Simulation summary

Formula; Space group; System; Functional; Remark; Conduction band minimum below the vacuum level [eV]
Al2BAs3; Imm2; (010) surface, 22.8 Å film; WC; -; 4.0
I6 Mg2 V1; C2/m, #12; freestanding sheet, 1-layer-thick film; HSE06+D3(BJ); -; 2.5
ilmenite-type MgGeO3; R-3, #148; (10-11) surface, film thickness 16.4 Å; vdW-DF-cx; -; 3.4
Ga1 O3 Sc1; C2/c, #15; (001) surface, film thickness 7.9 Å; DFT-PBEsol; -; 3.3
rutile PbO2; -; (110) surface, film thickness 10.6 Å; DFT-HSE06; -; 7.4
Cs2VCl4Br2; I4/mmm; (100) surface, 11.0 Å film; DFT-HSE06; -; 5.3
Rb2TeCl6; I4/m; (101) surface, 5.9 Å film; DFT-r2SCAN; -; 3.3
Pb1 S2 Se1 Sn2; Cmc2_1, #36; (100) surface, film thickness 11.3 Å; DFT-HSE06; -; 3.4
Cd1 Pb3 S1 Se3; Imm2, #44; freestanding sheet, thickness of 2 layers; optB86b-vdW; doubtful; 3.9
ordered GeS0.25Se0.5Te0.25; Pm, #6; freestanding sheet, thickness of 2 layers; r²SCAN+rVV10; doubtful; 3.5
Cd1 S2 Se1 Zn2; P6_3mc, #186; (10-10) surface, film thickness 10.3 Å; HSEsol; -; 3.9
Hf2 S9 Se1 Sn3; Cm, #8; freestanding sheet, 1-layer-thick film; HSEsol; -; 5.2
MgIn2Se4; I-42m; (101) surface, 20.7 Å film; TASK; -; 4.3
Bi4S5Se; C2/m; (010) surface, 8.1 Å film; DFT (LDA); -; 4.8
HgTl2SnI4; C2/m; (010) surface, 7.0 Å film; DFT-PBEsol; -; 3.9
K2NiF4-type Ca2SiO4; -; (001) surface, film thickness 5.8 Å; DFT-r2SCAN; -; 0.7
LaBrI2; P21/m; (001) surface, 15.0 Å film; WC; -; 3.9
K2 Po1; Fm-3m, #225; (111) surface, film thickness 14.3 Å; r²SCAN+D4; -; 1.6
Se2 Te1; R-3m, #166; freestanding sheet, thickness of 2 layers; TPSS; doubtful: the reference from which the result counts may be unsound; 5.2
Sn2HfF8; -; sheet; r²SCAN+D3(BJ); -; 1.4
Hf1 Pt1 Se6 Sn1; R3, #146; freestanding sheet, thickness of 2 layers; rVV10; -; 5.2
Pb4 Se5 Sn1; C2/m, #12; (110) surface, film thickness 8.1 Å; N12; -; 3.3
Cu2 S3 Si1; Fdd2, #43; (010) surface, film thickness 11.0 Å; r²SCAN+D3(BJ)-ATM; doubtful: the result may owe much to the strain of another method's geometry; 4.1
Cl2 Ti1; C2/m, #12; freestanding sheet, 1-layer-thick film; HSEsol; -; 4.2